BaNiSnGe2 (space group I4mm) / HSE06 (remark: doubtful: it includes the strain energy of another functional's geometry) / formation energy -0.43 eV/atom
LaCo2GeN (space group Cmcm) / PBEsol / formation energy -0.73 eV/atom